Simulation summary

Ga6NSbP2As2 (Pm) / DFT-LDA (remark: doubtful: it includes the strain energy of another functional's geometry) / energy of mixing ΔE_mix (reference states: Ga6NP3As2 and Ga6NSb3As2, both in space group Pm) 19.35 meV per atom